formula; symmetry; system; theory; surface energy [J/m2]
Cl1 F15 Pd7 Sr1(10-11); R3; -; DFT (r2SCAN); 0.58
Bi4O7; P-1; (1-10) surface; DFT (r2SCAN); 0.58
Co1 N4 V3(10-11); P6_3/mmc; -; DFT (r2SCAN); 2.76
Hf1 Pb1 S3(010); Pnma; -; DFT (r2SCAN); 0.48
NaNi2Ge2; I4/mmm; (105) surface, no spin; DFT (r2SCAN); 0.85
Co2 Mg3(211); P4_132; -; DFT (r2SCAN); 1.20
Al3 Pm1(10-10); P6_3/mmc; -; DFT (r2SCAN); 1.12
C1 N2 Yb1(10-10); R-3m; -; DFT (r2SCAN); 0.98